Calculated properties

Task: estimate the DD-r2SCAN result for a Mo atom occupying a Hf lattice site in monoclinic hafnium oxide in P2$_1$/c, monoclinic (M$_{tot}$ = 2 μ_B at q = 0, M$_{tot}$ = 3 μ_B at q = -1) (remark: the host also self-traps holes; such barriers missed their lab check, and real ones can be far lower).
Answer: Marcus capture barrier (hole capture at charge -1) 1.44 eV